Simulation summary

Formula; Case; Theory; Remark; Result
H + Na system (two neutral atoms in free space); zero of energy at infinitely separated atoms, lowest electronic state obtained; scalar-relativistic PBE0; not checked against measurements; "interaction energy at a separation of 0.05 Å 2338.4 eV; interaction energy at a separation of 0.07 Å 1510.3 eV; interaction energy at a separation of 0.1 Å 919.5 eV; interaction energy at a separation of 0.125 Å 656.6 eV; interaction energy at a separation of 0.15 Å 487.7 eV; interaction energy at a separation of 0.2 Å 288.9 eV"
gaseous InF3(PMe3)⁻; doublet, anion of: trifluoro(trimethylphosphine)indium; ωB97X-D3(BJ); -; "net Hirshfeld charge on the In atom 0.28 e; Hirshfeld charge per F atom -0.46 e; Hirshfeld charge on the trimethylphosphine ligand 0.09 e; Hirshfeld atomic spin population of indium 0.75; Hirshfeld spin population on each F atom 0.08; Hirshfeld α − β electron population of the P(CH₃)₃ ligand 0.01"